Calculations on TlPaCl6 [R-3] with r2SCAN+rVV10 yield a hole mass (in the ab plane) of 4.7 m_e and a hole mass (along c) of 2.3 m_e.
Calculations on Ta4Nb4Rh [I4/mmm] with r2SCAN yield a mean Bader basin volume (Ta) of 17.4 Å³, a mean Bader basin volume (Nb) of 16.8 Å³ and a mean Bader basin volume (Rh) of 19.8 Å³.
Calculations on In2AlF9 [P321] with r2SCAN + SOC yield a valence spin splitting of 0.00 meV and a conduction spin splitting of 0.00 meV.
With r2SCAN, we obtain for AgCuS2 [Pmmm] a nearest neighbours (Cu–S) of 2.25 Å and a nearest neighbours (Ag–S) of 2.52 Å.
With r2SCAN+U+rVV10, we obtain for Mg2MnI6 [P-31m] a hole mass (in the ab plane) of 2.6 m_e and a hole mass (along c) of 2.9 m_e.
Calculations on 6R-tantalum disulfide with r2SCAN+rVV10 yield a mean Bader basin volume (Ta) of 12.4 Å³ and a mean Bader basin volume (S) of 22.9 Å³.
With r2SCAN, we obtain for RbCu(BF4)2 [R-3] an electron density of states mass of 0.72 m_e, an effective density of conduction states at 300 K of 1.5e+19 per cm³, a distance to the next conduction band of 2.86 eV and a distance to the next valence band of 0.00 eV.
With r2SCAN, we obtain for Hf2MnCo [P4/mmm] a net moment of 0.00 μB/atom.
Calculations on Cu5NiS4 [Pmmn] with r2SCAN yield a volume of 15.6 Å³/atom.
With HSE06, we obtain for AcMgReO6 [P312] a theoretical band gap of 3.37 eV.
Calculations on Bi2FePdO6 [P21/c] with r2SCAN+U yield a net moment of 0.00 μB/atom.
With r2SCAN, we obtain for V2RhPd5 [Pbam] an energy of formation of -0.27 eV/atom.